Simulation summary

crystal; space group; theory; result
AgIn5Te8; P-42m; r2SCAN meta-GGA; "powder d_eff 116 pm/V; largest nonlinear optical coefficient d with fundamental and second harmonic polarised in the same direction 158 pm/V; Miller δ 0.199 pm/V"
Ca2Ga2SiO6(OH)2; I-42m; r2SCAN meta-GGA; "powder d_eff 0.68 pm/V; largest nonlinear optical coefficient d with fundamental and second harmonic polarised in the same direction 0.92 pm/V; Miller δ 0.102 pm/V"
BaO; P63/mmc; r2SCAN+rVV10; "powder d_eff 0.00 pm/V; largest nonlinear optical coefficient d with fundamental and second harmonic polarised in the same direction 0.00 pm/V"
tetragonal spinel LiZnNbO4; P4322; r2SCAN meta-GGA; "powder d_eff 0.00 pm/V; largest nonlinear optical coefficient d with fundamental and second harmonic polarised in the same direction 0.00 pm/V"
CaMg2CrN4; Pmn21; r2SCAN meta-GGA; "powder d_eff 6.80 pm/V; largest nonlinear optical coefficient d with fundamental and second harmonic polarised in the same direction 12.5 pm/V; Miller δ 0.078 pm/V"
InTiF5; Immm; r2SCAN+U; "powder d_eff 0.00 pm/V; largest nonlinear optical coefficient d with fundamental and second harmonic polarised in the same direction 0.00 pm/V"
Zn3Sb4O6F6; I-43m; r2SCAN meta-GGA; "powder d_eff 1.06 pm/V; largest nonlinear optical coefficient d with fundamental and second harmonic polarised in the same direction 1.44 pm/V; RI 1.863; Miller δ 0.070 pm/V"
NaB(OH)4; P212121; r2SCAN meta-GGA; "powder d_eff 0.10 pm/V; largest nonlinear optical coefficient d with fundamental and second harmonic polarised in the same direction 0.13 pm/V; Miller δ 0.047 pm/V"